Calculated properties

formula	method	remark	d(ad–Ru), shortest, most stable site [Å]	height above the topmost atom of the clean surface at the most stable adsorption site [Å]	q_Bader at the most stable adsorption site [e]	magnitude of the adatom's Hirshfeld magnetic moment (spin only) at the lowest-energy site [μ_B]	energy of the hcp hollow relative to the fcc hollow [eV]
Ru adatom on Ru(0001), ε_biax = −3%	r²SCAN+rVV10	functionals disagree on its spin	2.42	1.88	0.04	1.69	-0.265